First-principles data

crystal; system; functional; remark; activation energy of the reaction from the adsorbed state, from the local Arrhenius slope at 250 °C [eV]; base-10 logarithm of the unimolecular rate constant from the adsorbed state in s⁻¹ at 250 °C; log10 of the reverse rate constant in s⁻¹ at 250 °C; log10 γ (γ = reaction probability per collision) at 250 °C
methylated amorphous SiO2 (a model of SiOCH), with 2.8 Si-CH3 and 1.4 OH per nm²; reaction OH* + BuPO3H2 → O2P(OH)Bu* + H2O (BuPO3H2 = butylphosphonic acid), 1.45 nm² cell, gas at 10 Pa; transition-state theory on optB88-vdW//r2SCAN+rVV10; "r2SCAN+rVV10 missed its lab check on sticking probabilities; one patch of a glass that a learned potential made; the slab may have a lower form"; 0.86; 3.5; 7.4; -3.2